With HSE06 hybrid DFT, we obtain for the Li_{Zn}–Cu_{Zn} center in ZnO (zinc monoxide) (charge -1, spin 1/2, about Cs symmetry, nucleus: Zn with 4 O at 1.97 to 1.98 Å, 3.25 Å from the atom with the most spin, mean of 2 alike) a C_Q(⁶⁷Zn) of -0.71 MHz, a N↑ − N↓ in the atom's Voronoi cell of 0.002 electrons, a p contribution to the site's PAW-sphere spin magnetisation of 0.001 electrons and a d contribution to the site's PAW-sphere spin magnetisation of 0.001 electrons.

Calculations on Zn on Si's site next to interstitial Co in diamond cubic Si [Fd-3m] (charge 0, spin 1/2, about Cs symmetry, nucleus: Zn with 4 Si at 2.29 to 2.60 Å and 1 Co at 2.40 Å, part of the defect, 2.4 Å from the atom with the most spin) with DD-PBE0 on HSE06 geometries (remark: the ground state is unsure; may be spin-contaminated; the sign means little, as η is near 1) yield a C_Q(⁶⁷Zn) of 37.9 MHz.

Calculations on Tc on Ga's site in InGaZnO4 [P2/m] (Ga and Zn ordered in rows, charge +1, spin 3/2, about Cs symmetry, nucleus: Zn with 4 O at 1.96 to 2.02 Å, 3.41 Å from the atom with the most spin, mean of 2 alike) with HSE06 hybrid DFT yield a C_Q(⁶⁷Zn) of 9.98 MHz, a η_Q of 0.76, a N↑ − N↓ in the atom's Voronoi cell of 0.006 electrons, a PAW-sphere s spin population of the atom of 0.003 electrons, a p contribution to the site's PAW-sphere spin magnetisation of 0.003 electrons and a d contribution to the site's PAW-sphere spin magnetisation of 0.002 electrons.

With DD-PBE0 on HSE06 geometries, we obtain for C on O's site next to Zn on Al's site in α-Al2O3 [R-3c] (charge -1, spin 1, about C1 symmetry, nucleus: Zn with 4 O at 1.95 to 2.16 Å and 1 C at 2.14 Å, part of the defect, 2.14 Å from the atom with the most spin) a C_Q(⁶⁷Zn) of 13.8 MHz and a N↑ − N↓ in the atom's Voronoi cell of 0.083 electrons.

Calculations on Cd on Ga's site next to Zn on Ga's site in wurtzite GaN [P63mc] (charge 0, spin 1, about C1 symmetry, nucleus: Zn with 4 N at 2.00 to 2.02 Å, part of the defect, 2.02 Å from the atom with the most spin) with PBEsol on HSE06 geometries yield a C_Q(⁶⁷Zn) of 16.1 MHz and a N↑ − N↓ in the atom's Voronoi cell of 0.050 electrons.

Calculations on Fe on Ga's site next to Zn on Ga's site in β-Ga2O3 [C2/m] (charge +2, spin 3, on the Ga site with 4 O at a mean 1.84 Å and the Ga site with 6 O at a mean 2.00 Å, about C1 symmetry, nucleus: Zn with 4 O at 1.89 to 2.00 Å, part of the defect, 3.3 Å from the atom with the most spin) with DD-PBE0 on HSE06 geometries (remark: the ground state is unsure) yield a C_Q(⁶⁷Zn) of -23.5 MHz and a N↑ − N↓ in the atom's Voronoi cell of 0.007 electrons.